Calculated properties

1. O3SiZn (space group Ibam, no. 72), uniaxial strain ε = +1% along [010]: HSE06@PBE computed bandgap energy 5.4 eV